{"compound": "Zr2WSi2", "space_group": "P4/mbm", "method": "MS-PBEl", "density of states within about 0.2 eV of the Fermi level [states/eV per atom]": 0.319}
{"compound": "Cd3ZnS3Se", "space_group": "Cm", "system": "(010) surface, 6.1 Å film", "method": "DFT (PBEsol)", "surface energy [J/m²]": 0.38}
{"compound": "MgCoB", "space_group": "P4/nmm", "system": "neutral Co vacancy (VCo), 24-atom host supercell", "method": "r²SCAN-L", "density of states within about 0.4 eV of the Fermi level [states/eV per atom]": 0.321}
{"compound": "La4Zn3Bi8", "space_group": "Fmm2", "system": "neutral La self-interstitial (La_{i}), 30-atom host supercell", "method": "DFT (PBEsol)", "largest shift of a host atom [Å]": 0.486}
{"compound": "Fr2AgInCl6", "space_group": "Fm-3m", "system": "Mg atom occupying an In lattice site (MgIn), 1 of 4 replaced", "method": "r2SCAN meta-GGA", "lattice constant a [Å]": 10.51, "mean distance from the doped site to its 6 nearest neighbours [Å]": 2.579, "change in volume per atom [%]": -1.838}
{"compound": "Ca3Sc3ZnS8", "space_group": "R-3m", "method": "r²SCAN-L", "density of states within about 0.4 eV of the Fermi level [states/eV per atom]": 0.261}
{"compound": "NaBeP", "space_group": "P63/mmc", "method": "HSE06 hybrid DFT", "lattice constant a [Å]": 3.669, "lattice constant c [Å]": 8.786, "density [g/cm³]": 2.042, "mean distance to the nearest neighbour [Å]": 2.430, "shortest distance between two atoms [Å]": 2.119}
{"compound": "Sc2MoO6", "space_group": "P42/mnm", "system": "(001) surface, 4.6 Å film", "method": "SCAN+rVV10", "remark": "doubtful: it includes the strain energy of another functional's geometry", "surface energy [J/m²]": 1.86}